DFT results

When a (010)-oriented surface of lanthanum copper fluoride LaCu₂F₆ (space group C2/m) (4.1 Å thick) is calculated with DFT-PBEsol, the surface energy is 0.3 J/m².